Formula & System & Theory & Remark & Result \\
\hline
unsupported (011) nanosheet comprising 8 cationic layers of m-ZrO$_{2}$ (P21/c) & with 1 × (3 O replaced by 2 N) on each face per 38 Å² cell & one-shot HSE06 on r2SCAN+rVV10 orbitals and geometries & not checked against measurements; the k-mesh can miss a band edge & bulk-referenced electron affinity (average of the two surfaces) 0.74 eV \\
antipolar Pbca HfO$_{2}$ (100) slab in vacuum (6 cation layers) & indexed on a 10.0 × 5.2 × 5.0 Å cell, with 2 NH3 taken up on each face per 26 Å² cell & r2SCAN+rVV10 & not checked against measurements; the lowest empty level may be a vacuum state; sensitive to the arrangement of H; the k-mesh can miss a band edge & electron affinity E$_{vac}$ − E$_{C}$ (avg. of both sides) 0.44 eV \\
antipolar Pbca Hf$_{0.5}$Zr$_{0.5}$O$_{2}$ (001) slab in vacuum (6 cation layers) & indexed on a 10.0 × 5.2 × 5.1 Å cell, Hf and Zr in alternate planes, with 2 × (O replaced by NH) on each face per 53 Å² cell & r2SCAN+rVV10 & not checked against measurements; sensitive to the arrangement of H; the k-mesh can miss a band edge & bulk-referenced electron affinity (average of the two surfaces) 2.59 eV \\
free-standing GeO$_{2}$(110) thin film (rutile, P42/mnm, 4 cation layers) & 2×1 cell, with 1 × (O replaced by 2 F) on each face per 36 Å² cell & r2SCAN+rVV10 & not checked against measurements; the k-mesh can miss a band edge & bulk-referenced electron affinity (average of the two surfaces) 6.66 eV \\